Calculated properties

Within r²SCAN0, BeCd5Te6 [R3] is found to have a calculated smallest valence-to-conduction band gap at the same k-point of 2.772 eV.
Within DFT (PBEsol), TeO2 [C2] (+1.5% biaxial strain in the (100) plane) (remark: doubtful: it relaxed to a cell whose proportions differ from the given one's by over 8%) is found to have a strain energy of 1.400 meV per atom and an average in-plane normal stress (+ tensile, − compressive) of 0.969 GPa.